Calculated properties

With r2SCAN, we obtain for V12RhGe3 [#47] a density of 7.29 g/cm³, an energy above competing phases of 5 meV/atom, a cohesive energy of 4.95 eV/atom and a states at Fermi level of 0.99 per eV per atom.